With r2SCAN+rVV10 on rescaled rev-vdW-DF2 geometries, we obtain for substitutional Sb on one Al site 2.8 Å below the Al-terminated RuAl(100) surface (remark: the same calculation in rev-vdW-DF2 missed its lab check on pure metals) a substitution energy (Sb taken from gaseous SbH3 minus 3/2 H2, Al returned to solid Al) of -0.13 eV and a segregation energy (from the like site 5.8 Å deep, negative if this site is favored) of 0.26 eV.
Calculations on dissociative electron attachment to gas-phase MoF5Cl yielding MoF4Cl⁻ + F with B2GP-PLYP-D3(BJ)//ωB97X-D3(BJ) (remark: not checked against measurements) yield a thermochemical threshold energy at 0 K of -0.04 eV.
Calculations on Y2CH2 in P-3m1, #164 (crystal structure from r2SCAN) with PBEsol + Boltzmann transport with a constant mean free path (remark: not checked against measurements) yield a transverse orbital magnetoresistance Δρ/ρ (averaged over three axes, with field times mean free path at 100 T nm) of 0.76 %, a transverse orbital magnetoresistance Δρ/ρ (averaged over three axes, with field times mean free path at 1000 T nm) of 55 %, a longitudinal orbital magnetoresistance Δρ/ρ (averaged over three axes, with field times mean free path at 100 T nm) of 0.20 % and a longitudinal orbital magnetoresistance Δρ/ρ (averaged over three axes, with field times mean free path at 1000 T nm) of 7.9 %.
With r2SCAN+rVV10, we obtain for one Ca atom on suspended single-layer 1H-MoS2 containing one Mo vacancy (remark: this method missed its lab check) a binding energy (at its deepest site, against the free atom, positive if bound) of 6.78 eV, an energy relative to the free atom (at the transition state for passing through) of -5.05 eV, an energy relative to bulk Ca (at its deepest site) of -4.54 eV, an energy relative to bulk Ca (at the transition state for passing through) of -2.81 eV, an energy relative to an adatom on the pristine sheet (at its deepest site) of -5.01 eV and an energy relative to an adatom on the pristine sheet (at the transition state for passing through) of -3.29 eV.